First-principles data

compound; symmetry; case; functional; mean separation ⟨d⟩ between nitrogen and its 6 closest neighbors [Å]; mean separation ⟨d⟩ between carbon and its 6 closest neighbors [Å]
CrTi2HfC2N2; Cm, no. 8; 4 + 4 superlattice; DFT (PBEsol); 2.163; 2.138